| compound | space group | theory | electronic DOS in a window of about ±0.2 eV centered on the Fermi energy [states/eV per atom] |
|---|---|---|---|
| orthorhombic Ni2SnAs | Pmmn | DFT-HSE06 | 0.344 |